NiCeCl₆ (P-31m, No. 162) was studied in r²SCAN+U+rVV10, where its shortest Ni–Cl distance equals 2.42 Å and its shortest Ce–Cl distance equals 2.63 Å.
InSnS2 (P-1) was studied in r²SCAN+rVV10, where its splitting of the top two valence bands equals 0.42 eV.
Tl₂TeBr₂Cl₄ (I4/m, No. 87) was studied in HSE06, where its calculated band gap E_g equals 2.89 eV.
Within r2SCAN, Nb2Ru (P-3m1) is found to have an enthalpy of formation of -0.28 eV per atom.
Within r2SCAN, Co₁₂Fe₄Y₄B₃C (P-6m2, No. 187) is found to have a V_zz at the C nucleus of -0.03 ×10²¹ V/m².
Within r²SCAN+rVV10 shifted to the HSE06 gap, Cs₃Sb₂Br₆Cl₃ (P-3m1, No. 164) is found to have a static refractive index n(0) of 2.11, a high-frequency relative permittivity of 4.46, a 589 nm refractive index of 2.30, a double refraction at long wavelengths of 0.020, an optical birefringence at 589 nm of 0.022 and an E_onset (direct absorption, α = 1/μm) of 2.60 eV.
Within r²SCAN+rVV10, PbCs₂Br₃F (Immm, No. 71) is found to have a hole mass along the b-axis of 0.19 m0 and a hole effective mass along the a axis of 0.46 m0.
Within r2SCAN, Cu₂Pt₈Fe (C2/m, No. 12) is found to have a largest sphere-integrated spin magnetic moment of 3.53 Bohr magnetons.
SmNi2Si2 (I4/mmm) was studied in r2SCAN, where its single-crystal elastic constant C11 equals 253 GPa, its single-crystal elastic constant C12 equals 72.4 GPa, its single-crystal elastic constant C13 equals 100 GPa, its single-crystal elastic constant C33 equals 222 GPa, its single-crystal elastic constant C44 equals 91.3 GPa and its single-crystal elastic constant C66 equals 60.0 GPa.
Within r2SCAN, Sn₆In₅ (C2/m, No. 12) is found to have a product of resistivity and electron mean free path along the least favourable axis of 16.6 ×10⁻¹⁶ Ω m².
Within r²SCAN+rVV10, SnNpK₂S₄ (P2/m, No. 10) is found to have an average net Bader charge per K atom of 0.81 e, an average net Bader charge per Np atom of 2.01 e, an average net Bader charge per Sn atom of 1.10 e and an average net Bader charge per S atom of -1.18 e.
Within r2SCAN, PtCo₂ (C2/m, No. 12) is found to have a plasma energy ħω_p of 5.88 eV, an rms band velocity at the Fermi level of 4.73 ×10⁵ m/s, a ρ·λ of 9.18 ×10⁻¹⁶ Ω m², a minimum plasma frequency of 5.74 eV, a largest principal value of ω_p of 6.14 eV and a figure of merit ρλ along the optimal transport axis of 8.57 ×10⁻¹⁶ Ω m².
Ru2PdAl3 (Cmmm) was studied in r2SCAN, where its shortest Ru–Al distance equals 2.55 Å and its shortest Pd–Al distance equals 2.59 Å.
Within r²SCAN+rVV10, C₁₆H₁₈N₄Na₂O₁₂V₂ (P-1, No. 2) is found to have a splitting of the top two valence bands of 0.10 eV.
Ti₄LaN₆ (Cmcm, No. 63) was studied in r2SCAN, where its shortest Ti–N distance equals 1.88 Å and its shortest La–N distance equals 2.47 Å.
Within r²SCAN+rVV10 shifted to the HSE06 gap, SnLaCsBr₆ (P312, No. 149) is found to have a static refractive index n(0) of 1.85, a high-frequency relative permittivity of 3.43, a 589 nm refractive index of 1.92, a double refraction at long wavelengths of 0.036, an optical birefringence at 589 nm of 0.048 and a constringence of 19.